RhTi6S12 [C2/m, no. 12] by DFT-r2SCAN => 450 nm reflectance 35 %, 550 nm reflectance 35 %, 633 nm reflectance 39 %, 650 nm reflectance 41 %
Nb2Si [P-62m] by DFT-r2SCAN => 450 nm reflectance 49 %, 550 nm reflectance 61 %, 633 nm reflectance 57 %, 650 nm reflectance 57 %
Ti6IrC4 [Cmcm] by DFT-r2SCAN => 450 nm reflectance 49 %, 550 nm reflectance 50 %, 633 nm reflectance 48 %, 650 nm reflectance 49 %
Ag6Te2Se [C2/m] by DFT-r2SCAN => 450 nm reflectance 32 %, 550 nm reflectance 33 %, 633 nm reflectance 34 %, 650 nm reflectance 34 %
TiAsS [Immm, no. 71] by DFT-r2SCAN => 450 nm reflectance 54 %, 550 nm reflectance 50 %, 633 nm reflectance 52 %, 650 nm reflectance 52 %
Hf3TiC2As2 [P3m1, no. 156] by DFT-r2SCAN => 450 nm reflectance 40 %, 550 nm reflectance 41 %, 633 nm reflectance 42 %, 650 nm reflectance 43 %
La2CoPd3Ge4 [P4mm, no. 99] by DFT-r2SCAN => 450 nm reflectance 43 %, 550 nm reflectance 43 %, 633 nm reflectance 47 %, 650 nm reflectance 48 %
CaPt2Ga5 [Immm, no. 71] by DFT-r2SCAN => 450 nm reflectance 58 %, 550 nm reflectance 63 %, 633 nm reflectance 63 %, 650 nm reflectance 62 %
PdAu2Ga8 [C2/m, no. 12] by DFT-r2SCAN => 450 nm reflectance 72 %, 550 nm reflectance 74 %, 633 nm reflectance 78 %, 650 nm reflectance 78 %
La5In4Ga [P4/mmm, no. 123] by DFT-r2SCAN => 450 nm reflectance 59 %, 550 nm reflectance 63 %, 633 nm reflectance 57 %, 650 nm reflectance 57 %
ScNi4Ga2 [Fmmm, no. 69] by DFT-r2SCAN => 450 nm reflectance 43 %, 550 nm reflectance 47 %, 633 nm reflectance 50 %, 650 nm reflectance 51 %
CaSc2Ru [P4/mmm, no. 123] by DFT-r2SCAN => 450 nm reflectance 40 %, 550 nm reflectance 44 %, 633 nm reflectance 48 %, 650 nm reflectance 50 %